rhombohedral BaCaAsI (space group R3m)
functional: HSE
calculated energy band gap: 2.0 eV